First-principles data

AlAsHNa in P63mc, under uniaxial strain of -2% in the [11-20] direction by DD-PBE0 -> computed energy gap 2.84 eV
AsCaCdH in P63mc, under uniaxial strain of +1% in the [11-20] direction by DFT-PBEsol -> computed energy gap 1.06 eV